Calculated properties

[AM05] Y5Ru2Au (space group Fmmm): density of states within about 0.4 eV of the Fermi energy = 0.814 states/eV per atom
[DFT-LDA] NbTeS (space group P2/m): density of states within about 0.4 eV of the Fermi energy = 0.554 states/eV per atom
[optB88-vdW] WPt6Ag (space group P4/mmm), neutral W vacancy, 32-atom cell: density of states within about 0.4 eV of the Fermi energy = 0.827 states/eV per atom
[HSE06 hybrid DFT] Pt3Pd3Ge2Si (space group P3), neutral Pt vacancy, 27-atom cell: density of states within about 0.4 eV of the Fermi energy = 0.178 states/eV per atom
[HSE06 hybrid DFT] TiSn3S4Te4 (space group C2/m), P substituting for S, 1 in 12: density of states within about 0.4 eV of the Fermi energy = 0.204 states/eV per atom
[DFT (PBEsol)] Mg2VRh5B2 (space group P4/mbm), point defect Fe(V), 1 in 4: density of states within about 0.4 eV of the Fermi energy = 0.383 states/eV per atom, spin polarisation of the electronic states near the Fermi level = 2.45 %, net spin magnetization integrated over the cell = 4.498 Bohr magnetons, maximum atom-resolved spin moment = 3.045 Bohr magnetons
[HSE06 hybrid DFT] VB2 (vanadium diboride) (space group P-3m1), point defect Te(B), 1 in 36: density of states within about 0.4 eV of the Fermi energy = 0.319 states/eV per atom
[r2SCAN meta-GGA] Hf3Ge2 (space group P4/mbm), Ir substituting for Ge, 1 in 12: density of states within about 0.4 eV of the Fermi energy = 0.628 states/eV per atom
[GFN1-xTB (tight binding)] Ti2WMoS8 (space group Imm2), point defect W(Ti)^{0}, 24-atom cell (remark: doubtful: the average over energy may be far from the value at the Fermi level itself, and can even change the other way): density of states within about 0.4 eV of the Fermi energy = 0.490 states/eV per atom
[r2SCAN meta-GGA] RuTlOCl4, atomically thin sheet: density of states within about 0.4 eV of the Fermi energy = 0.433 states/eV per atom
[MS-B86bl] Ta2Sn3Se10 (space group P-3m1), point defect Ta(Sn)^{0} (site 2 of 2), 45-atom cell: density of states within about 0.4 eV of the Fermi energy = 0.302 states/eV per atom
[r2SCAN meta-GGA] Ir2CoNiAl4 (space group P4/mmm), Ag substituting for Ni, 1 in 4: density of states within about 0.4 eV of the Fermi energy = 0.296 states/eV per atom, spin polarisation of the electronic states near the Fermi level = 19.91 %, net spin magnetization integrated over the cell = 3.316 Bohr magnetons, maximum atom-resolved spin moment = 1.104 Bohr magnetons